* extra hydrogen atom in an interstitial position near the boundary between HfO2 (amorphous) and WSe2 (monolayer), 5.6 Å into the amorphous HfO2 from interface 2, bonded to 1 O at charge +1, bonded to 3 Hf at charge -1: HSE06+D3(BJ) (remark: one site in one model; this method missed its lab check; includes rebonding) total mass-weighted displacement, +1/-1 20.9 amu^½ Å
* B1 MgO with 6 substitutional Be on the Mg sublattice per 16-formula-unit supercell, lowest arrangement found, stress-free, space group P1, pseudocubic axes a ≤ b ≤ c: PBEsol (remark: not checked against measurements; the rock-salt cell is probably only metastable; the rock-salt cell is far from its ideal form; includes local shifts around the defects) site-averaged Mg polar displacement δ_c 0.136 Å, ionic polarisation using formal charges 34.3 μC cm⁻²
* amorphous multicomponent oxide with In, Ga and Zn cations in a mole ratio of 3:2:1, O atom (bonded to 3 In and 1 Ga; 2.82 Å from the defect) at interstitial H (charge -1; as H on metal; nearest metals Ga at 1.7 Å, Ga at 1.9 Å, Ga at 2.8 Å, Ga at 2.9 Å and In at 3.3 Å): LAK on r2SCAN geometries (remark: such values missed their lab check; a learned potential made the glass; usually not the lowest form at this charge) ¹⁷O quadrupole coupling constant (C_Q) 2.73 MHz
* dissociation of adsorbed SiClF2 into adsorbed SiF2 and Cl on the Si/Ti-terminated Ti5Si3(0001) surface: optB88-vdW//rev-vdW-DF2 (remark: the same calculation in rev-vdW-DF2 missed its lab check; the program warned about an electronic state) E_TS − E_IS, with the adsorbed reactant as initial state 0.85 eV
* diamond (space group Fd-3m) doped with 3.12 at.% substitutional bismuth on carbon sites (5.5×10²¹ atoms/cm³), periodic array of neutral dopants, at the undoped r2SCAN lattice, no spin-orbit coupling: r2SCAN (remark: not checked against measurements; its carriers are neither clearly free nor bound) E_V(doped) − E_V(undoped) with the host cores aligned 0.548 eV, fraction of spectral weight preserved at the valence band edge 64 %, Bi contribution to the valence band maximum 15 %
* a Ga dangling bond (backed by two As and one O) with Si in place of the Ga near the interface of Al2O3 on Ga-terminated GaAs(001), 0.7 Å into the GaAs from interface 1, the upper cation-terminated (001) face of GaAs against Al2O3: HSE06 (remark: one site in one model) M_tot (spin) for charge state 0 0.00 Bohr magnetons, shortest bond length of the Si atom, to O, charge state 0 1.765 Å, IAO charge on the silicon atom (q = 0) 0.42 e
* amorphous In-Ga-O with In:Ga = 1:2, In atom (bonded to 5 O; 3.57 Å from the defect) at an O vacancy holding two H (charge +2; as one H on metal and a hydroxyl; the missing O was bonded to 2 Ga; nearest metals Ga at 1.8 Å, Ga at 2.0 Å, Ga at 2.7 Å, In at 3.3 Å and In at 3.5 Å): r2SCAN (remark: not checked against measurements; a learned potential made the glass; without the cell's charged background, about 0.2 eV higher per unit of positive charge; with the core hole its sign may differ) In 1s binding energy shift in the initial-state approximation, relative to the In mean in the pristine film 0.69 eV, defect-induced initial-state shift in the In 1s binding energy of the same atom 0.06 eV
* amorphous multicomponent oxide with In, Ga and Zn cations in a mole ratio of 2:3:1, Ga atom (bonded to 4 O; 2.80 Å from the defect) at an O vacancy (charge 0; the missing O was bonded to 3 In and 1 Ga; nearest metals In at 1.7 Å, In at 2.3 Å, Ga at 2.5 Å, Ga at 2.8 Å and In at 2.8 Å): r2SCAN (remark: not checked against measurements; a learned potential made the glass; with the core hole its sign may differ) Ga 1s binding energy shift in the initial-state approximation, relative to the Ga mean in the pristine film -0.05 eV, defect-induced initial-state shift in the Ga 1s binding energy of the same atom 0.20 eV
* hafnium zirconate (space group Pc), interstitial N (N_i), net spin 1 μB at charge -2 and 0 μB at charge -3: HSE06 + one-dimensional multiphonon theory (remark: one charge is never the lowest (negative U); the same atoms are lower as another defect; such values missed their lab check badly, and real capture can be far faster) direct MPE electron capture cross section at room temperature (initial charge -2) 1.1e-21 cm², direct MPE electron capture cross section at 150 K (initial charge -2) 1.8e-23 cm², direct MPE electron capture cross section at 450 K (initial charge -2) 1.3e-20 cm², direct multiphonon electron capture coefficient at room temperature for the defect in charge state -2 1e-14 cm³/s, local Arrhenius activation energy of the electron-capture cross-section σ_n at about 300 K, trap charge -2 before capture 0.16 eV
* reaction Cu(hfac)(cod)(g) + 21/4 N2O(g) → Cu(s) + cod(g) + 5/4 CF4(g) + 7/2 CO2(g) + 1/4 CO(g) + 21/4 N2(g) + HF(g), cod: 1,5-cyclooctadiene, hfac: hexafluoroacetylacetonate: rev-vdW-DF2 (remark: this method missed its lab check, putting depositions too far uphill) electronic contribution to the reaction energy -13.18 eV, Δ_rG at 200 °C, p_i = 1 bar for every gas -17.87 eV, Δ_rG at 300 °C, p_i = 1 bar for every gas -18.76 eV, Δ_rG at 400 °C, p_i = 1 bar for every gas -19.65 eV
* gaseous Rh(PMe3), name: (trimethylphosphine)rhodium: G0W0@ωB97X-D3(BJ)//ωB97X-D3(BJ) (remark: not checked against measurements) E_B of occupied level 13 (numbered from the HOMO, degenerate levels grouped) 17.7 eV, E_B of occupied level 14 (numbered from the HOMO, degenerate levels grouped) 22.3 eV, E_B of occupied level 15 (numbered from the HOMO, degenerate levels grouped) 24.1 eV
* germanium (100) surface in the 2×1 reconstruction with one hydrogen atom at each end of every dimer, etch step (*Ge)GeI3 → *GeI + GeI2(g) (GeI2 leaving; once the site has reacted with 2 HI), 1.28 nm² cell: r2SCAN+rVV10 (remark: its k-points omit Γ, so the gap may be too wide; may include the relief of strain in an etched pit) E_HOMO − E_vac of the slab (after the step, any gaseous product desorbed) -5.13 eV, slab LUMO energy vs. vacuum after reaction, with any gas-phase product removed -3.66 eV
* gaseous In(MeCp)Me, name: methyl(methylcyclopentadienyl)indium: CCSD(T)//ωB97X-D3(BJ) (remark: not checked against measurements) vertical ionization energy 6.43 eV, adiabatic ionization energy 5.75 eV, vertical first electron affinity 1.09 eV, AEA (anion rearranges) 1.80 eV, VDE (rearranged anion) 2.48 eV
* baddeleyite (zirconium oxide), complex of N at the O position and Ti at the Zr position (N_O–Ti_Zr), charge +3, at a 3-fold site of O, C1 symmetry: r2SCAN mean N–O distance (defect N to 2 O neighbours) 1.442 Å, total spin magnetic moment 0 Bohr magnetons
* bilayer of PtSSe (Se-Pt-S from the bottom) on PtSSe (S-Pt-Se from the bottom) in AbC CbA stacking, sites lettered from the bottom, anions in capitals: r2SCAN+rVV10 (remark: not checked against measurements) ΔE vs. AbC AcB stacking 90.53 meV per unit cell, interlayer separation measured between the facing planes of atoms 3.883 Å
* transition state for diffusion of S into the Si-terminated MnP-type RhSi(011) surface, axes b < a < c, 1.3 S atoms/nm², between its most stable site up to 2.15 Å deep and that 2.15 to 4.3 Å deep: rev-vdW-DF2 (remark: a whole plane shifted sideways, so it may depend on the slab's size; rough, as the saddle is mainly a motion of other atoms; the saddle leads to a state with a displaced host atom) ν_⊥(S) (lower of two modes perpendicular to the path, fixed host) 273 1/cm, S vibrational frequency (higher of two transverse modes, frozen lattice) 388 1/cm
* AlP (space group F-43m), cleavage on the (100) plane, with a stepped cut in a cell of 5.47 × 5.47 Å: r2SCAN+rVV10 on r2SCAN geometries (remark: not checked against measurements; may depend on the slab's thickness) relaxed work of separation W_sep for the lowest-energy structure found with r2SCAN (both surfaces combined) 3.28 J m-2
* reaction 4 Ti(CH3)Cl3(g) + 3/2 N2H4(g) → TiN(s) + 3 TiCl4(g) + 4 CH3(g) + 2 NH3(g): rev-vdW-DF2 (remark: this method missed its lab check, putting depositions too far uphill) electronic contribution to the reaction energy 1.34 eV, Δ_rG at 200 °C, p_i = 1 bar for every gas -1.06 eV, Δ_rG at 300 °C, p_i = 1 bar for every gas -1.47 eV, Δ_rG at 400 °C, p_i = 1 bar for every gas -1.89 eV
* O-atom adlayer on IrSi(011) (Si-terminated), axes b < a < c, 10.2 O atoms/nm²: rev-vdW-DF2 (remark: this method missed its lab check on pure metals; the layer reconstructs the surface, and other reconstructions may be lower) integral adsorption energy per O atom relative to gaseous H2O − H2, negative if exothermic -0.63 eV
* α-aluminium oxide, complex of Hf at the Al position and interstitial H (Hf_Al–H_i), net spin 1 μB at charge -1 and 0 μB at charge -2, in a metastable form at charge -1: DD-r2SCAN (remark: such values missed their lab check) reorganization energy in charge state -1, from the optimized geometry of charge state -2 1.75 eV, reorganization energy in charge state -2, from the optimized geometry of charge state -1 2.37 eV
* aqueous conversion of [Cu(NH3)3(H2O)3]³⁺ (octahedral, singlet) to [Cu(NH3)3(H2O)3]³⁺ (octahedral, triplet): ωB97M-V/SMD//B3LYP-D4 with 12 explicit outer waters and a learned potential's vibrations (remark: not checked against measurements; unsure by about 10 kJ/mol) standard Gibbs free energy change at 25 °C 14.0 kJ mol⁻¹
* a 4-atom Mg cluster on Ti(0001), lowest form found, unreacted with the surface: r2SCAN+rVV10 (remark: this method missed its lab check; a larger cell may hold a lower, longer shape; the slab's magnetism may be an artefact) energy released per atom when isolated adatoms aggregate into the cluster (positive if exothermic) -0.08 eV, detachment energy of one atom to an isolated adatom -0.11 eV, energy per atom above the bulk-metal reference -0.24 eV, E_bind per atom, free-atom reference (positive = stable) 2.06 eV
* gas-phase ion-pair formation e⁻ + Zr(NMe2)3(OSiH3) → Zr(NMe2)3⁺ + SiH3O⁻ + e⁻: B2GP-PLYP-D3(BJ)//ωB97X-D3(BJ) (remark: not checked against measurements) 0 K thermochemical threshold energy 7.87 eV
* amorphous In-Ga-Zn oxide (In:Ga:Zn = 1:1:2), O atom (neighbours Ga at 1.88 Å (which has 4 O), Zn at 1.99 Å (4 O), Zn at 2.01 Å (4 O), Zn at 2.02 Å (4 O); 2.99 Å from the defect) at an O vacancy holding one H (charge +1; as H on metal; the missing O was bonded to 2 Ga and 1 Zn; nearest metals Ga at 1.8 Å, Zn at 2.2 Å, Ga at 2.9 Å, Zn at 3.1 Å and Zn at 3.2 Å): HSE06 ΔSCF on r2SCAN geometries (remark: not checked against measurements; a learned potential made the glass; includes a lasting rearrangement of the glass; without the cell's charged background, about 0.2 eV higher per unit of positive charge) oxygen 1s core-level binding energy minus its mean value in the film without defects 1.18 eV
* a-In2O3, O atom (bonded to 3 In; 3.90 Å from the defect) at two interstitial H from a split H2 (charge 0; as one H on metal and a hydroxyl; the metals nearest to either H are In at 1.7 Å, In at 2.7 Å, In at 2.8 Å, In at 2.9 Å and In at 3.2 Å): LAK on r2SCAN geometries (remark: such values missed their lab check; a learned potential made the glass; includes a lasting rearrangement of the glass) ¹⁷O quadrupole coupling constant (C_Q) 5.77 MHz
* ZnF2(110), ligand transfer F* + SiCl4 → Cl* + SiFCl3, which hands Cl to a top Zn atom (originally bonded to 5 F), 1.65 nm² cell: rev-vdW-DF2//r2SCAN+rVV10 (remark: r2SCAN+rVV10 missed its lab check on barriers; a more strongly bound state lies off this path) effective barrier including desorption, defined as the largest rise from any state to a later state 0.61 eV
* elemental silicon, complex of a substitutional N atom and a substitutional Se atom (N_Si–Se_Si), charge 0, spin 1/2, about C3v symmetry, nucleus: Si with 4 Si at 2.36 Å, 4.45 Å from the atom with the most spin, mean of 3 alike: PBEsol on HSE06 geometries (remark: the cell is far too small for this state; sensitive to the k-mesh; the isotropic part lacks core polarization) ²⁹Si isotropic hyperfine coupling constant -15.4 MHz, ²⁹Si anisotropic HFCC A_aniso (A∥ = A_iso + 2A_aniso) 0.03 MHz
* amorphous multicomponent oxide with In, Ga and Zn cations in a mole ratio of 10:1:1, O atom (bonded to 3 In and 1 Zn; 2.63 Å from the defect) at an O vacancy holding two H (charge 0; as two H on metals; the missing O was bonded to 3 In and 1 Ga; nearest metals Ga at 1.8 Å, In at 2.3 Å, In at 2.4 Å, In at 2.5 Å and In at 3.6 Å): HSE06 on r2SCAN geometries (remark: such values missed their lab check; a learned potential made the glass; includes a lasting rearrangement of the glass) ¹⁷O quadrupole coupling constant (C_Q) 1.74 MHz
* La2O3 (amorphous), reaction La-O + CH3OH → La-OCH3 + H-O of one molecule with one La-O bond, at one 2.37 Å bond picked for a low transition state, with the attacked La bonded to 5 O, and the leaving O to 4 La at angles of 103°, 112° and 139° to the bond: r2SCAN+rVV10 (remark: a learned potential made the glass; other bonds change too; the molecule falls apart with no barrier; the attacked bond doesn't fully break) zero-point energy correction to the reaction energy (relative to the free gas and the empty glass) 0.04 eV
* trigonal tantalum heminitride (space group P-31m), Pt_i migration: PBEsol on r2SCAN geometries (remark: not checked against measurements) migration energy in the (001) plane 1.79 eV, upper limit on the migration energy for diffusion in all three dimensions 3.42 eV, dissolution energy of Pt at the rate-limiting saddle point (reference: bulk platinum) 7.50 eV
* protonolysis reaction Co(CH2CHCH2)(CO)3 + HN(CH3)2 → Co(N(CH3)2)(CO)3 + CH3CHCH2 in the gas phase: transition-state theory with Eckart tunneling on PBE0-D3(BJ)//ωB97X-D3(BJ) (remark: the same calculation in ωB97M-V missed its lab check on rates; needs a change of spin, so may be far slower) log₁₀ k_∞ at 100 °C (triplet PES, k_∞ in cm³ molec⁻¹ s⁻¹) -29.0, log₁₀ k_∞ at 200 °C (triplet PES, k_∞ in cm³ molec⁻¹ s⁻¹) -25.7, log₁₀ k_∞ at 300 °C (triplet PES, k_∞ in cm³ molec⁻¹ s⁻¹) -23.5, log₁₀ k_∞ at 400 °C (triplet PES, k_∞ in cm³ molec⁻¹ s⁻¹) -21.9
* polar orthorhombic (Pca21) Hf0.5Zr0.5O2 with Al on 6.25% of the cation sites and Cl on 3.12% of the anion sites, stress-free, one quasi-random Hf15Zr15Al2O62Cl2 cell: r2SCAN+rVV10 average AIM (Bader) charge of Al 2.58 e, average AIM (Bader) charge of Hf 2.73 e, average AIM (Bader) charge of Zr 2.68 e, average AIM (Bader) charge of O -1.37 e, average AIM (Bader) charge of Cl -0.77 e